{"compound": "wurtzite ZnO", "space_group": "P63mc", "system": "Al on Zn's site next to a vacancy of Zn, charge -1, atom: Al with 4 O at 1.73 to 1.80 Å, part of the defect", "method": "r2SCAN", "ground-state Bader charge of Al [e]": 2.47}
{"compound": "gallium(III) nitride", "system": "sulfur-vacancy pair (S_N–V_Ga), charge state -2", "method": "r2SCAN", "remark": "such values missed their lab check", "initial-state contribution to the N 1s XPS binding-energy shift from the pristine crystal, averaged over 3 atoms 2.5 Å from the defect centre [eV]": -2.23}